DFT results

When BaSrMoO4 (I4mm) is calculated with MACE-MPA-0 (machine-learned potential), the volume is 15.7 Å^3/atom.